Calculated properties

## B2 YIn [Pm-3m]
r2SCAN results
plasma energy ħω_p: 3.75 eV
vF,rms: 5.53 ×10⁵ m/s
ρ·λ: 22.5 ×10⁻¹⁶ Ω m²

## MnPt5Si [P4/mmm]
r2SCAN results
plasma energy ħω_p: 5.22 eV
vF,rms: 5.33 ×10⁵ m/s
ρ·λ: 11.0 ×10⁻¹⁶ Ω m²
minimum plasma frequency: 4.75 eV
Drude plasma energy (maximum over directions): 5.44 eV
product of resistivity and electron mean free path along the most favourable axis: 10.6 ×10⁻¹⁶ Ω m²

## Fe5Pt6Al [Cmmm]
r2SCAN results
plasma energy ħω_p: 5.34 eV
vF,rms: 5.33 ×10⁵ m/s
ρ·λ: 12.2 ×10⁻¹⁶ Ω m²
minimum plasma frequency: 5.19 eV
Drude plasma energy (maximum over directions): 5.49 eV
product of resistivity and electron mean free path along the most favourable axis: 10.9 ×10⁻¹⁶ Ω m²

## VMnAl [I4mm]
r2SCAN results
plasma energy ħω_p: 3.01 eV
vF,rms: 4.05 ×10⁵ m/s
ρ·λ: 23.1 ×10⁻¹⁶ Ω m²
minimum plasma frequency: 0.67 eV
Drude plasma energy (maximum over directions): 3.65 eV
product of resistivity and electron mean free path along the most favourable axis: 15.7 ×10⁻¹⁶ Ω m²

## Lu5Rh3 [P63/mcm]
r2SCAN results
plasma energy ħω_p: 2.55 eV
vF,rms: 2.99 ×10⁵ m/s
ρ·λ: 26.3 ×10⁻¹⁶ Ω m²
minimum plasma frequency: 2.46 eV
Drude plasma energy (maximum over directions): 2.73 eV
product of resistivity and electron mean free path along the most favourable axis: 22.2 ×10⁻¹⁶ Ω m²

## L12 NiPd3
r2SCAN results
plasma energy ħω_p: 6.34 eV
vF,rms: 3.99 ×10⁵ m/s
ρ·λ: 6.65 ×10⁻¹⁶ Ω m²
current spin polarization: 19 %

## Cs4Pa3Si4O17 [C2/m]
r2SCAN results
plasma energy ħω_p: 0.18 eV
vF,rms: 0.20 ×10⁵ m/s
ρ·λ: 338 ×10⁻¹⁶ Ω m²
minimum plasma frequency: 0.04 eV
Drude plasma energy (maximum over directions): 0.30 eV
product of resistivity and electron mean free path along the most favourable axis: 122 ×10⁻¹⁶ Ω m²

## Ba2InGe2 [C2/m]
r2SCAN results
plasma energy ħω_p: 1.94 eV
vF,rms: 2.99 ×10⁵ m/s
ρ·λ: 42.5 ×10⁻¹⁶ Ω m²
minimum plasma frequency: 1.84 eV
Drude plasma energy (maximum over directions): 2.00 eV
product of resistivity and electron mean free path along the most favourable axis: 39.4 ×10⁻¹⁶ Ω m²

## Ca5Pd2Sb [I4/mcm]
r2SCAN results
plasma energy ħω_p: 2.29 eV
vF,rms: 3.63 ×10⁵ m/s
ρ·λ: 35.4 ×10⁻¹⁶ Ω m²
minimum plasma frequency: 1.84 eV
Drude plasma energy (maximum over directions): 2.48 eV
product of resistivity and electron mean free path along the most favourable axis: 30.9 ×10⁻¹⁶ Ω m²

## ThCoGa4 [Cmcm]
r2SCAN results
plasma energy ħω_p: 4.04 eV
vF,rms: 5.23 ×10⁵ m/s
ρ·λ: 17.2 ×10⁻¹⁶ Ω m²
minimum plasma frequency: 2.92 eV
Drude plasma energy (maximum over directions): 4.50 eV
product of resistivity and electron mean free path along the most favourable axis: 13.9 ×10⁻¹⁶ Ω m²

## BaAgZnGe2 [I-4m2]
r2SCAN results
plasma energy ħω_p: 4.50 eV
vF,rms: 7.80 ×10⁵ m/s
ρ·λ: 19.4 ×10⁻¹⁶ Ω m²
minimum plasma frequency: 4.30 eV
Drude plasma energy (maximum over directions): 4.60 eV
product of resistivity and electron mean free path along the most favourable axis: 18.9 ×10⁻¹⁶ Ω m²

## AlRuIrO6 [P-31c]
r2SCAN results
plasma energy ħω_p: 1.70 eV
vF,rms: 1.70 ×10⁵ m/s
ρ·λ: 31.6 ×10⁻¹⁶ Ω m²
minimum plasma frequency: 1.68 eV
Drude plasma energy (maximum over directions): 1.73 eV
product of resistivity and electron mean free path along the most favourable axis: 30.9 ×10⁻¹⁶ Ω m²

## Ca2TaPt4Ga3 [P-4m2]
r2SCAN results
plasma energy ħω_p: 2.34 eV
vF,rms: 2.85 ×10⁵ m/s
ρ·λ: 27.6 ×10⁻¹⁶ Ω m²
minimum plasma frequency: 1.23 eV
Drude plasma energy (maximum over directions): 2.73 eV
product of resistivity and electron mean free path along the most favourable axis: 20.1 ×10⁻¹⁶ Ω m²

## MgIn4Ga4 [I4/mmm]
r2SCAN results
plasma energy ħω_p: 8.14 eV
vF,rms: 11.7 ×10⁵ m/s
ρ·λ: 9.32 ×10⁻¹⁶ Ω m²
minimum plasma frequency: 8.05 eV
Drude plasma energy (maximum over directions): 8.31 eV
product of resistivity and electron mean free path along the most favourable axis: 8.78 ×10⁻¹⁶ Ω m²

## Y3Pd2Ga4 [C2/m]
r2SCAN results
plasma energy ħω_p: 2.88 eV
vF,rms: 4.76 ×10⁵ m/s
ρ·λ: 30.8 ×10⁻¹⁶ Ω m²
minimum plasma frequency: 2.03 eV
Drude plasma energy (maximum over directions): 3.73 eV
product of resistivity and electron mean free path along the most favourable axis: 20.2 ×10⁻¹⁶ Ω m²

## LuMnSi [Pnma]
r2SCAN results
plasma energy ħω_p: 2.09 eV
vF,rms: 2.12 ×10⁵ m/s
ρ·λ: 25.1 ×10⁻¹⁶ Ω m²
minimum plasma frequency: 1.89 eV
Drude plasma energy (maximum over directions): 2.39 eV
product of resistivity and electron mean free path along the most favourable axis: 18.6 ×10⁻¹⁶ Ω m²